{"formula": "monoclinic Ba3Sc2ZrSO8", "sg": "C2/m", "xc": "PBEsol", "remark": "doubtful: the cell and its end members may not have kept one structure", "E_mix (ref. Ba3Sc2ZrO9 and Ba3Sc2ZrS9, both P-3m1) [meV per atom]": 7.650}